DFT results

According to HSE06, Ni3Rh5Ir [P31m] has an atomic volume of 13.2 Å^3/atom.
At the PBEsol level, SnPb2Se2Te [P-3m1] shows a lowest optical phonon frequency at Γ (imaginary shown as negative) of 23.56 1/cm.
According to optB88-vdW, In2HgTe2Se2 [P2] has a polycrystalline longitudinal sound velocity of 2.811 km s⁻¹, a transverse wave speed c_T in a polycrystalline solid of 1.482 km s⁻¹ and a θ_D from elastic constants of 152.6 K.
According to HISS, AlRuIrTa [R3m] has an atomic volume of 14.5 Å^3/atom.
According to HSE12s, CuCa [Pm-3m] (remark: without LO-TO splitting) has a highest optical phonon frequency at Γ of 148 1/cm.
According to HSE06, IrRh2 [I4/mmm] has a calculated E_gap of 0.00 eV.
At the r²SCAN level, RhPbF6 [R-3] shows a ρ of 5.783 g/cc, a ⟨d_NN⟩ of 1.986 Å, an a of 5.282 Å, a cell length c of 15.12 Å and a mean Pb-site bond distance (CN = 6) of 2.448 Å.
At the HSE06 level, ZnBeS2 [Pmn21] shows a ρ of 3.396 g/cc, a ⟨d_NN⟩ of 2.154 Å, an a of 3.617 Å, a cell length b of 7.296 Å, a cell length c of 5.133 Å and a mean Be-site bond distance (CN = 4) of 2.134 Å.
At the PBEsol level, Mo3Ta4 [P6/mmm] shows a density of states within about 0.4 eV of the Fermi energy of 0.819 states/eV per atom, an arithmetic mean of the Voigt and Reuss shear moduli of 62.26 GPa, a Young's modulus (Voigt–Reuss–Hill average) of 171.4 GPa, a C11 of 345.1 GPa, a C12 of 215.8 GPa and a C13 of 147.5 GPa.
At the r²SCAN level, Al3N2As [P3m1] (on the lattice of Al3N2P) shows a lowest optical phonon frequency at Γ (imaginary shown as negative) of 51.78 1/cm.
According to HISS, Ge3CO8 [P1] (in the unit cell of Si3CO8) has a lowest optical phonon frequency at Γ (imaginary shown as negative) of 12.60 1/cm.
According to r²SCAN, Ga2LaBaGe2 [P-3m1] has a density of states within about 0.2 eV of the Fermi energy of 0.439 states/eV per atom, a Drude plasma energy ħω_p averaged over directions of 3.200 eV, a bare in-plane plasma frequency ω_p,ab of 3.280 eV, a Drude plasma energy ħω_p along the c axis of 3.034 eV, a ⟨ρλ⟩ (orientational average) of 23.02 10⁻¹⁶ Ω m² and a (ρλ)_ab of 22.99 10⁻¹⁶ Ω m².
At the PBEsol level, Ga3AlPAs3 [Pmm2] shows a calculated E_gap of 0.99 eV.
At the PBEsol level, Rb2TaSCl5 [I4mm] shows a total (electronic + ionic) dielectric constant of 8.1.
According to r²SCAN, InAu3Sc4 [R-3m] (+2% biaxial (10-10) strain at constant perpendicular cell length) has a density of states within about 0.2 eV of the Fermi energy of 0.695 states/eV per atom, an E(ε) − E(0) of 11.06 meV/atom and an average in-plane stress (tensile positive) of 4.120 GPa.
At the optB88-vdW level, WTiGe [I4mm] shows a formation energy of -0.19 eV per atom.